| Compound | Space group | Case | Method | Remark | Surface energy [J/m²] |
|---|---|---|---|---|---|
| magnesium vanadium selenide MgV2Se4 | C2/m | (010) face, slab thickness = 5.1 Å | r²SCAN | doubtful: it includes the strain energy of another functional's geometry | 0.34 |
| intermetallic Ir2Co2NiAl5 (110) surface | P2/m | slab thickness = 10.6 Å | r²SCAN | - | 2.75 |
| Si7C (100) surface | I-42m | slab thickness = 10.3 Å | GGA-PBEsol | - | 1.71 |
| La2PTe | R3m | (11-20) surface, 12.7 Å film | GGA-PBEsol | - | 1.01 |
| tungsten titanium oxide WTi2O6 | P-31m | (10-10) face, slab thickness = 8.6 Å | PET-OMat-S (machine-learned potential) | - | 1.35 |
| intermetallic Mg6IrPd2 (0001) surface | P-3m1 | slab thickness = 8.5 Å | r2SCAN+SOC | - | 1.04 |
| Ga4BNP4 | Cm | (010) surface, 5.4 Å film | HSE03 | doubtful: it includes the strain energy of another functional's geometry | 0.77 |
| hafnium cobalt germanide HfCoGe | Pnma | (001) face, slab thickness = 7.1 Å | r²SCAN | - | 2.44 |
| IrRhCoNi | R3m | (11-20) surface, 6.6 Å film | r²SCAN | doubtful | 2.47 |
| Ni3Pd2GeSi3 (010) surface | Amm2 | slab thickness = 10.7 Å | GGA-PBEsol | - | 1.70 |
| intermetallic Ti4Ru5Sn (110) surface | P4/mmm | slab thickness = 6.5 Å | r²SCAN | - | 2.37 |
| ZnO | Pbca | (100) surface, 8.2 Å film | r²SCAN | - | 0.72 |
| intermetallic YAu2Al2 (100) surface | I4/mmm | slab thickness = 8.2 Å | HSE | doubtful: it includes the strain energy of another functional's geometry | 1.36 |
| intermetallic FePt4Pd4 (110) surface | I4/mmm | slab thickness = 5.8 Å | PET-OMat-S (machine-learned potential) | - | 1.62 |
| Ti2Zr2CN3 (11-20) surface | R3m | slab thickness = 4.7 Å | GGA-PBEsol | - | 3.14 |
| Sn2SbSe4 (100) surface | Fdd2 | slab thickness = 6.9 Å | r²SCAN | - | 0.24 |
| intermetallic Ti2Ru4PtAl3 (11-20) surface | R3m | slab thickness = 8.5 Å | GGA-PBEsol | - | 2.61 |
| intermetallic RhCo4Ga5 (110) surface | P4/mmm | slab thickness = 6.1 Å | r²SCAN | doubtful: the cell isn't fully relaxed | 1.59 |
| intermetallic RuNiCu2 (11-20) surface | R3m | slab thickness = 5.1 Å | r²SCAN | doubtful: the cells may be in different spin or electronic states, so their differences needn't come from the stated change | 2.30 |
| Zn2InAl2 | I4/mmm | (100) surface, 9.9 Å film | BEEF-vdW | - | 0.80 |
| intermetallic Hf3Au2CuAl3 (10-10) surface | P-62m | slab thickness = 11.6 Å | PET-MAD-S 1.6 (machine-learned potential) | - | 1.99 |
| intermetallic BaCa2Au2 (100) surface | I4/mmm | slab thickness = 4.8 Å | SevenNet-0 (machine-learned potential) | - | 0.20 |
| LaBrI2 (001) surface | P21/m | slab thickness = 22.5 Å | GGA-PBEsol | - | 0.08 |
| AlIn4P4Sb (100) surface | I-4m2 | slab thickness = 8.4 Å | PET-OMat-S (machine-learned potential) | - | 0.51 |
| intermetallic TaW2Mo4 (010) surface | Cm | slab thickness = 4.7 Å | EAM (force field) | - | 2.65 |
| Zn2CuP2O8 (001) surface | P-1 | slab thickness = 18.4 Å | r2SCAN+D3(BJ) | - | 0.56 |
| Ga4HgSb4Te (11-20) surface | R3m | slab thickness = 6.5 Å | DFT-LDA | doubtful: it includes the strain energy of another functional's geometry | 0.55 |
| Ag5SF4 (100) surface | I4/m | slab thickness = 7.8 Å | HSE | doubtful: it includes the strain energy of another functional's geometry | 0.30 |
| magnesium scandium iridium boride Mg2Sc2Ir4B | I4/mmm | (101) face, slab thickness = 18.7 Å | DFT-LDA | doubtful: it includes the strain energy of another functional's geometry | 1.75 |
| PuCl3 (plutonium trichloride) | P63/m | (0001) face, slab thickness = 8.3 Å | LDA+U | doubtful: it includes the strain energy of another functional's geometry | 0.43 |
| intermetallic SrPtIn4 (110) surface | Cmcm | slab thickness = 8.8 Å | GGA-PBEsol | - | 0.90 |
| zirconium titanium niobium nitride Zr2TiNbN4 | P-6m2 | (11-20) face, slab thickness = 6.1 Å | GGA-PBEsol | - | 2.68 |